First-principles data

Calculations on a neutral La-on-Al antisite (site 2 of 2) in LaBiAl2O6 [R3] (40-atom cell, from the pure elements) with r2SCAN yield a formation enthalpy of 4.74 eV.
Calculations on the (100) surface plane of Au4 Cu4 In1 [I4/m] (film thickness 16.1 Å) with r2SCAN yield an E_vac − E_F of 4.44 eV.
Calculations on a sheet of Sc2Bi2Sb2Te9 with PBEsol yield an electron affinity of 4.28 eV.
Calculations on a Ni-on-Cu substitution (NiCu) in Co5 Cu2 Ru1 [P-6m2] (dopant: Ni, 25%) with WC yield a DOS within ~0.4 eV of E_F of 1.035 states/eV per atom, a spin polarization P close to the Fermi level of -34.50 %, a net spin magnetic moment per cell of 16.24 μ_B and a largest atomic spin magnetic moment of 1.637 μ_B.